Computed values

Task: estimate the DFT-PBEsol result for Cd2Ag2K2Se3S (P1, triclinic) (remark: doubtful: the cell and its end members may not have kept one structure).
Answer: mixing enthalpy with respect to P2/c KAgCdSe2 and P2/c KAgCdS2 1.031 meV/atom

Task: estimate the DFT (LDA) result for CdAgKSeS (P-1, triclinic) (remark: doubtful: it includes the strain energy of another functional's geometry).
Answer: mixing enthalpy with respect to P2/c KAgCdSe2 and P2/c KAgCdS2 -0.374 meV/atom